Calculations on V₈CrMo (C2/m, No. 12) with HISS yield a DOS near E_F (about ±0.2 eV) of 1.011 states/eV per atom.

With DFT-LDA, we obtain for Sr3NiN2O (P4/mmm) (remark: not the ground state) a DOS near E_F (about ±0.2 eV) of 0.389 states/eV per atom, a DOS spin polarization near E_F of 3.34 % and a highest spin magnetic moment among all atomic sites of 0.770 μB.

With rSCAN, we obtain for BaSrSnBiO₆ (F4̄3m, No. 216) a DOS near E_F (about ±0.2 eV) of 0.109 states/eV per atom.

With r2SCAN+rVV10, we obtain for HfTaSeTe₃ (Pm, No. 6) (+2% biaxial strain in the (001) plane) a DOS near E_F (about ±0.2 eV) of 0.455 states/eV per atom, an energy relative to the unstrained structure of 7.194 meV/atom and a half-trace of the in-plane stress tensor (compression negative) of 2.006 GPa.

Calculations on CePt (Cmcm, No. 63) (+3.6% uniaxial strain along [100]) with DFT (PBEsol) yield a DOS near E_F (about ±0.2 eV) of 3.271 states/eV per atom, a mean magnitude of the group velocity on the Fermi surface of 1.217 10⁵ m/s, a DOS spin polarization near E_F of 50.71 %, a highest spin magnetic moment among all atomic sites of 0.379 μB, an energy relative to the unstrained structure of 5.904 meV/atom and a uniaxial stress (+ tensile, − compressive) of 2.201 GPa.

With r2SCAN+rVV10, we obtain for MnNb2Se6 (C2/m) (remark: not the ground state) a DOS near E_F (about ±0.2 eV) of 0.250 states/eV per atom, a DOS spin polarization near E_F of -38.20 % and a highest spin magnetic moment among all atomic sites of 3.444 μB.

Calculations on Mg₃Y₃RhAgZn (P6̄, No. 174) with vdW-DF3-opt2 (remark: doubtful) yield a DOS near E_F (about ±0.2 eV) of 0.811 states/eV per atom.

Calculations on HfZrNi₂Si₄ (P4mm, No. 99) with r2SCAN meta-GGA yield a DOS near E_F (about ±0.2 eV) of 0.572 states/eV per atom.

With SCAN+rVV10, we obtain for InB₃PBi₃ (Pmm2, No. 25) a DOS near E_F (about ±0.2 eV) of 0.199 states/eV per atom.

With TPSS, we obtain for CoNiV2P4 (P-3m1) a DOS near E_F (about ±0.2 eV) of 0.531 states/eV per atom.

With HSE06 hybrid DFT, we obtain for In₂Al₃N₃P₂ (R3m, No. 160) (+3% uniaxial strain along [0001]) a DOS near E_F (about ±0.2 eV) of 0.051 states/eV per atom.

With HSE06 hybrid DFT, we obtain for LaOs₂Hg₂C (P4/mmm, No. 123) a DOS near E_F (about ±0.2 eV) of 0.475 states/eV per atom, a VRH shear modulus G of 86.73 GPa, a Hill Young's modulus E_H of 222.8 GPa, a C11 of 359.9 GPa, a C12 of 108.1 GPa and a C13 of 112.4 GPa.

Calculations on CaAuMg₃ (I4mm, No. 107) with LAK yield a DOS near E_F (about ±0.2 eV) of 0.526 states/eV per atom.

With r2SCAN+rVV10, we obtain for LaScP2 (R-3m) a DOS near E_F (about ±0.2 eV) of 0.091 states/eV per atom.

Calculations on Co7MnNi2 (P3m1) with DFT (PBEsol) (remark: doubtful) yield a DOS near E_F (about ±0.2 eV) of 1.141 states/eV per atom, a DOS spin polarization near E_F of -33.33 % and a highest spin magnetic moment among all atomic sites of 1.657 μB.

Calculations on Ta8Re (I4/mmm) with HSE06 hybrid DFT yield a DOS near E_F (about ±0.2 eV) of 0.794 states/eV per atom.

Calculations on CoCuAl₃ (I4mm, No. 107) with DFT (PBEsol) yield a DOS near E_F (about ±0.2 eV) of 0.407 states/eV per atom.

With r2SCAN+D3(BJ), we obtain for Y₂ScIrIn₃Sn₂ (Amm2, No. 38) a DOS near E_F (about ±0.2 eV) of 0.264 states/eV per atom.

Calculations on zirconium tritelluride (ZrTe₃) (Cmcm, No. 63) (at 4.5 GPa) with HSE06+D3(BJ) yield a DOS near E_F (about ±0.2 eV) of 0.203 states/eV per atom.

Calculations on Co3PtNi2 (P3m1) with r2SCAN meta-GGA yield a DOS near E_F (about ±0.2 eV) of 0.979 states/eV per atom, a DOS spin polarization near E_F of -70.86 %, a highest spin magnetic moment among all atomic sites of 2.015 μB and a m_L (most magnetic element) of 0.084 μB.

Calculations on Ta₃Ni (Pm3̄n, No. 223) with r2SCAN meta-GGA yield a DOS near E_F (about ±0.2 eV) of 0.912 states/eV per atom, a VRH shear modulus G of 102.9 GPa, a Hill Young's modulus E_H of 266.1 GPa, a C11 of 426.1 GPa, a C12 of 108.5 GPa and a C44 of 76.39 GPa.

With HSE06 hybrid DFT, we obtain for ScCo₂Ga₂ (I4/mmm, No. 139) (on the lattice of YCo2Ga2) a DOS near E_F (about ±0.2 eV) of 0.393 states/eV per atom.

With HSE06 hybrid DFT, we obtain for NbMoCu₃Al₃ (Pmm2, No. 25) (-1.2% uniaxial strain along [001]) a DOS near E_F (about ±0.2 eV) of 0.343 states/eV per atom.

With vdW-DF2, we obtain for FeV₂TeSe₅ (Cm, No. 8) a DOS near E_F (about ±0.2 eV) of 0.484 states/eV per atom, a DOS spin polarization near E_F of -37.24 % and a highest spin magnetic moment among all atomic sites of 2.218 μB.